First-principles data

* B-diniobium pentoxide (space group C2/c, No. 15), interstitial platinum atom (Pt_i): DD-RSH-CAM (remark: a lower state may be missing; spin-orbit coupling matters here, and is left out; less sure for a partly filled d or f shell; an unsure finite-size correction; a charge may not be stable; the carriers may be the host's own; this method missed its lab check) transition level above valence band (+6/+5) 0.97 eV, transition level below conduction band (+6/+5) 3.85 eV
* hydroxyl-terminated wurtzite ZnO(0001) with bridging OH at a surface density of 5.6 nm⁻², C atom (bonded to H, N and C; one of 2 alike) of intact adsorbed pyridine, coverage 0.92 per nm²: HSE06 ΔSCF on r2SCAN+rVV10 geometries (remark: the slab has an unscreened polarization field; the slab's own field lowers the top's lines by roughly 0.2 eV against the substrate's; a bond of the surface opens; less sure, as electrons probably drifted into a level that the hole pulls down) core-level C 1s binding energy (from the vacuum level of the adsorbate-free surface, calibrated to one measured line) 290.05 eV